Computed values

Si, Bi_Si-V_Si associate, charge 0, spin 1/2, about Cs symmetry, nucleus: Si with 4 Si at 2.36 Å, 3.83 Å from the atom with the most spin, mean of 2 alike by HSE06 hybrid DFT (remark: the ground state is unsure; may be spin-contaminated; the isotropic part lacks core polarization) -> eigenvalue of A(²⁹Si) closest to zero -19.3 MHz, median-magnitude eigenvalue of A(²⁹Si) -19.8 MHz, ²⁹Si HF tensor principal value A_ii (largest in magnitude) -32.8 MHz
4H-SiC, F_C-Ti_Si associate, 4H polytype, charge 0, spin 1/2, on the hexagonal site of Si and the quasi-cubic site of C, about Cs symmetry, nucleus: Si with 3 C at 1.86 to 1.93 Å, 2.88 Å from the atom with the most spin, mean of 2 alike by HSE06 hybrid DFT (remark: the isotropic part lacks core polarization) -> eigenvalue of A(²⁹Si) closest to zero -46.9 MHz, median-magnitude eigenvalue of A(²⁹Si) -49.0 MHz, ²⁹Si HF tensor principal value A_ii (largest in magnitude) -82.2 MHz